Calculated properties

monoclinic Sr-Mg-Ag compound SrMg₂Ag₉ (space group #12), point defect Cd_Ag (site 1 of 3), sublattice concentration 1/27 / PET-MAD-S 1.6 (machine-learned potential) / energy of substitution: -0.17 eV
(101)-oriented tetragonal Co-Cu-Al compound Co₂Cu₂Al surface (space group #139), 8.2 Å thick film / HISS (remark: doubtful: the cells may be in different spin or electronic states, so their differences needn't come from the stated change) / density of electronic states g(E) within roughly 0.2 eV on either side of the Fermi level: 0.181 states/eV per atom / spin polarization near the Fermi level: -12.79 % / max. atomic spin moment ms: 1.943 μ_B
(100)-oriented anti-ThCr2Si2-type BiGd₂O₂ surface, 3.9 Å thick film / HSE06 / theoretical energy gap: 0.00 eV
tetragonal Mg-Al-Sn compound Mg₄AlSn (space group #123), point defect Hg_Al, sublattice concentration 1/4 / HSEsol / density of electronic states g(E) within roughly 0.4 eV on either side of the Fermi level: 0.271 states/eV per atom
CrTi2ZrN4 (space group R3m) / r²SCAN / min. optical phonon freq. at Γ (imag. as negative): 141.2 cm⁻¹
Pd-In compound Pd₇In, thin film exposing the (100) face, thickness of about 8 Å, with substitution of the outermost In by Mg / PBEsol / density of electronic states g(E) within roughly 0.2 eV on either side of the Fermi level: 1.408 states/eV per atom
tetragonal hafnium molybdenum nitride HfMoN (space group #129), point defect O_N, sublattice concentration 1/8 / PBEsol / energy of substitution: -1.51 eV
trigonal SiSnTe₃ (space group #162) / rMS-RPBEl (remark: doubtful: it includes the strain energy of another functional's geometry) / formation energy from the elements: -0.14 eV per atom